Calculated properties

- HF(ads) on clean Ni(111), intact molecule, surface coverage 1.20 nm^-2: r²SCAN+rVV10 shortest F-Ni bond length between adsorbate and surface 2.38 Å, largest change in d(F–H) from the free to the adsorbed molecule 0.017 Å
- free-standing 2H-WS2 monolayer with one W atom replaced by vanadium and one H atom adsorbed beside it: rev-vdW-DF2 (remark: the same atoms are lower as another defect; not checked against measurements) E_bind (isolated defects minus complex) for neutral defects 1.62 eV
- Cl-covered Si(100) at 5.1 Cl atoms/nm², starting from the clean p(2×2) buckled-dimer surface, removal of one surface atom as SiCl(g), in-plane supercell area: 1.18 nm2: r²SCAN+rVV10 (remark: not checked against measurements; an upper bound) energy of removal at the most favourable site found, using surface ligands where any are needed 6.08 eV
- Si in place of Al at the 180° domain wall on (21-30) in wurtzite AlN, an IDB* with a kink every 2½ cells, whose step moves those kinks, at -2% biaxial strain across the polar axis, charge +1, one defect per 81 Å² of wall: r²SCAN+rVV10 (remark: not checked against measurements) barrier to domain-wall motion in the defect-free reference, same wall area 1.251 eV
- interstitial O near the interface of amorphous Al2O3 on amorphous InGaZn4O7, 5.4 Å into the amorphous Al2O3 from interface 2, bonded to 1 O at charge +2, bonded to 4 Al at charge -2: r2SCAN meta-GGA (remark: one site in one model; one charge is only metastable; the glass itself may hold the carrier; the defect moves or rebonds away from this site; the same calculation in HSE06 missed its lab check) thermodynamic transition level ε(+1/0) relative to the valence band maximum of amorphous InGaZn4O7 -0.05 eV
- wurtzite AlN with Lu on 33.3% of the cation sites, stress-free, one quasi-random Al32Lu16N48 cell: r2SCAN meta-GGA (remark: the same calculation in r2SCAN+rVV10 missed its lab check) high-frequency dielectric constant perpendicular to the c axis 4.99, ion-clamped dielectric constant parallel to c 5.16
- gas-phase dissociation AlCl(NMe2)2⁻ → Al(NMe2)2 + Cl⁻: ωB97M-V//ωB97X-D3(BJ) (remark: not checked against measurements) energy of dissociation at 0 K 1.89 eV
- an adatom of O on free-standing monolayer MoS2 (2H) under 2% biaxial compression: rev-vdW-DF2 favoured charge state q for E_F in the middle of the gap 0.00 e
- wurtzite AlN, Ir dopant on an Al site, defect charge +2, concentration 1e20 cm⁻³, carrier-phonon scattering not included: HSE06 (partly with r²SCAN force constants) + T-matrix and Boltzmann transport (remark: the same calculation in r2SCAN missed its lab check on dopants that give free carriers; the defect's scattering is probably a little low; from a small supercell, whose images affect the defect strongly) lattice thermal conductivity perpendicular to the c axis at 300 K 96.5 W/mK, κ_L ∥ c at 300 K 99.7 W/mK
- the reaction SiHI* → SiI* + H* on Cu(111): RPBE//rev-vdW-DF2 (remark: not checked against measurements) reaction energy for separately adsorbed reactants and products -0.12 eV
- NaCl-type Ga0.75Sc0.25N with Y substituting 4.17% of the cations, cell and ions relaxed to zero stress, single Ga34Sc12Y2N48 SQS cell: r²SCAN+rVV10 (remark: not checked against measurements) a-axis lattice parameter 4.324 Å
- gaseous Ti(NCO)4, name: tetrakis(isocyanato)titanium: binary-encounter-Bethe (BEB) theory on Hartree-Fock orbitals with an ωB97M-V threshold (remark: not checked against measurements; Hartree-Fock's electronic state may differ from DFT's) total cross section for ionization by electron impact at 12 eV 0.227 Å², total cross section for ionization by electron impact at 15 eV 1.33 Å², total cross section for ionization by electron impact at 20 eV 3.91 Å², total cross section for ionization by electron impact at 30 eV 9.71 Å², total cross section for ionization by electron impact at 50 eV 15.5 Å², total cross section for ionization by electron impact at 70 eV 17.6 Å²
- F-loss channel forming AsO⁻ in DEA to gaseous AsOF: PBE0-D3(BJ)//ωB97X-D3(BJ) (remark: not checked against measurements) 0 K thermochemical limit for the reaction 3.32 eV
- ZrO2 [Pca21], Pb on Zr's site: r2SCAN meta-GGA (remark: this charge state isn't settled) net atomic charge of Pb from Bader analysis, defect charge state +2 2.20 e
- nitrogen incorporated in place of oxygen in an amorphous oxide of In, Ga and Zn in the atomic ratio 1:1:2, O site with Ga–O = 1.90 Å, Zn–O = 2.08, 2.25 Å and In–O = 2.09 Å before defect formation: HSE06 (relaxed in HSE06) (remark: a learned potential made the glass; not checked against measurements, and a related check on crystals missed; one site in one model) U_eff -0.09 eV
- gas-phase dissociative ionization e⁻ + HfCl3(NHtBu) → HfCl2(NHtBu) + Cl⁺ + 2 e⁻: PBE0-D3(BJ)//ωB97X-D3(BJ) (remark: not checked against measurements) 0 K thermochemical limit for the reaction 18.24 eV
- a-HfO2 with an OH site density of 6.7 sites/nm², MoO2Cl2 adsorbed on a full inhibitor layer of (dimethylamino)trimethylsilane (bound by SiMe3(NMe2) + H* → SiC3H9* + C2H7N; 2.5 per nm²), less one molecule per cell,, 1.19 nm² periodic slab model: HSE06-D3(BJ)//r²SCAN+rVV10 (remark: not checked against measurements; one patch of a glass that a learned potential made) non-dissociative adsorption energy (negative if bound) -1.74 eV
- O vacancy near the amorphous SiO2/β-Ga2O3(-201) interface, 1.0 Å into the β-Ga2O3 from interface 1, total charge 0, reaction: the O vacancy + H2 → 2 H on its cations: HSE06 + transition-state theory with a kT/h prefactor (remark: one path at one site in one model; not checked against measurements) base-10 logarithm of the zero-point-corrected forward rate in s⁻¹ at 125 °C -10.3, base-10 logarithm of the zero-point-corrected forward rate in s⁻¹ at 400 °C -0.6, log10 of the ZPE-corrected reverse rate constant in s⁻¹ at 125 °C -12.2, log10 of the ZPE-corrected reverse rate constant in s⁻¹ at 400 °C -1.7
- In-Zn-O in the amorphous phase (In:Zn at. ratio 2:1), Zn atom (neighbours O at 1.92, 1.99 and 2.07 Å; H at 1.61 Å; nearest metal Zn at 2.74 Å; 1.61 Å from the defect) at interstitial H (charge -1; as H on metal; nearest metals Zn at 1.6 Å, Zn at 1.7 Å, In at 3.0 Å, Zn at 3.3 Å and In at 3.4 Å): LAK ΔSCF on r²SCAN geometries (remark: not checked against measurements; a learned potential made the glass; usually not the lowest form at this charge; without the cell's charged background, about 0.2 eV higher per unit of positive charge) ΔBE(Zn 2p) relative to the Zn mean in the defect-free film 0.04 eV
- gaseous AlMe2, name: dimethylaluminium: ωB97M-V//ωB97X-D3(BJ) change in cation energy upon geometry optimization from the neutral structure -0.90 eV, ΔE_relax (anion, neutral geometry → anion geometry) -0.25 eV
- intermediate in the aqueous cleavage of the Ge-H bond of GeH(GeH3)2-H (a cluster model of germanium) by OH⁻, 1 further explicit water, etchant at 1 mol/L, direct path with no adduct; at this point: with the bond broken and a new group on the center: B3LYP-D4/C-PCM interatomic distance r(Ge-H) for the bond to the departing group 3.486 Å, interatomic distance between Ge and O in the new bond 1.824 Å, ∠(new bond, bond to LG) 42 deg
- B-substituted wurtzite AlN (16.7% cation-site substitution), (0001) monodomain film, in-plane biaxial strain 0%, a single quasi-random Al40B8N48 configuration: r²SCAN+rVV10 (remark: not checked against measurements) e33 1.18 C m⁻², e31 -0.46 C m⁻², e15 -0.13 C m⁻², effective thin-film piezoelectric coefficient e31,f -0.81 C m⁻²
- clean (0001) surface of β-Si3N4, surface Si atom (bonded to 3 N, and to Br of the adsorbate; 0.2 Å below the adsorbate-free surface's top heavy atom) beside reacted HBr (split into Br (on Si) and H (on N)), coverage = 0.67/nm2: HSE06 ΔSCF on r²SCAN+rVV10 geometries (remark: its lab check passed, but had no case like this; the surface is metastable, as it has a lower form; other products may be lower) BE(Si 2p3/2) relative to E_vac of the surface prior to adsorption (single-line experimental calibration) 107.62 eV, Si 2p3/2 binding energy shift relative to the substrate peak 0.81 eV
- amorphous In-Ga-Zn-O (In:Ga:Zn = 2:1:1), O atom (bonded to 2 Ga and 2 Zn; 3.14 Å from the defect) at an O vacancy holding one H (charge +1; as H on metal; the missing O was bonded to 2 Ga and 1 Zn; nearest metals Ga at 1.8 Å, Zn at 1.9 Å, Ga at 2.6 Å, Ga at 2.7 Å and Ga at 3.7 Å): LAK on r²SCAN geometries (remark: such values missed their lab check; a learned potential made the glass) ¹⁷O quadrupolar coupling constant C_Q -3.16 MHz
- Yb-substituted GaN in the layered hexagonal phase, kept flat, with Yb at 25% cation-site occupancy, cell and ions relaxed to zero stress, single Ga36Yb12N48 SQS cell: DFT (PBEsol) (remark: not checked against measurements) energy relative to the wurtzite phase 277.4 meV per formula unit
- electron-induced loss of a singly charged chlorine cation from gas-phase Zr(SiH3)Cl3 leaving neutral Zr(SiH3)Cl2 and 2 free electrons: CCSD(T)//ωB97X-D3(BJ) (remark: not checked against measurements) 0 K thermochemical limit for the reaction 18.04 eV
- InGaZnO4 with an amorphous structure, O atom (bonded to 2 In and 1 Zn; 2.95 Å from the defect) at an O vacancy holding one H (charge +1; as H on metal; the missing O was bonded to 1 In, 1 Ga and 2 Zn; nearest metals Ga at 2.0 Å, Zn at 2.2 Å, Zn at 2.4 Å, In at 3.0 Å and Ga at 3.1 Å): HSE06 on r²SCAN geometries (remark: such values missed their lab check; a learned potential made the glass) ¹⁷O quadrupolar coupling constant C_Q 5.53 MHz
- rutile TiO2 with 1 Pb for Ti and 1 O vacancy in 8 formula units, lowest arrangement found, stress-free, space group Cm, the ideal rutile cell's axes a ≤ b, single domain at 0 K and fixed strain: DFT (PBEsol) (remark: the same calculation in r2SCAN+rVV10 missed its lab check; the rutile cell is partly reconstructed; the cell is polar, so this may be a frozen ferroelectric's response; undoped rutile TiO2 comes out much too soft) orientationally averaged static dielectric constant 58.8, static relative permittivity along the a axis 55.1, static relative permittivity along the b axis 55.1, total (ionic + electronic) dielectric constant in the c direction 66.2
- β-Ga2O3, O vacancy, O site in a shell of 3 Ga, mean radius 1.91 Å, charge states +1 and 0 with net moments of 1 μB and 0 μB respectively, the 0 state being metastable: r2SCAN meta-GGA (remark: one charge is never the lowest (negative U); the host also self-traps holes; such values missed their lab check) emission FWHM at 0 K for hole capture in charge state 0 0.50 eV
- amorphous In-Ga-Zn oxide (In:Ga:Zn = 1:2:1), O atom (bonded to 2 In, 1 Ga and 1 Zn at 1.91 to 2.29 Å), defect-free, quenched sample 3: LAK on r²SCAN geometries (remark: such values missed their lab check; a learned potential made the glass) ¹⁷O quadrupolar coupling constant C_Q -3.89 MHz
- C2H6 adsorbed on the Mo(321) surface: rev-vdW-DF2 (remark: this method missed its lab check) binding energy to the surface (negative if bound) -0.38 eV, E_f (vs. CH4(g), H2(g)) 0.34 eV
- MgO [Fm-3m], Pb dopant on a Mg site, charge q = 0, n_def = 1×10²⁰ cm⁻³: HSE06 (partly with r²SCAN force constants) + T-matrix and Boltzmann transport (remark: the same calculation in r2SCAN missed its lab check) mean phonon-defect scattering rate at 2 THz (force-constant perturbation only) 0.32 ns⁻¹, mean phonon-defect scattering rate at 3 THz (force-constant perturbation only) 2.0 ns⁻¹, mean phonon-defect scattering rate at 4 THz (force-constant perturbation only) 8.9 ns⁻¹, mean phonon-defect scattering rate at 6 THz (force-constant perturbation only) 140 ns⁻¹, mean phonon-defect scattering rate at 8 THz (force-constant perturbation only) 140 ns⁻¹, mean phonon-defect scattering rate at 12 THz (force-constant perturbation only) 200 ns⁻¹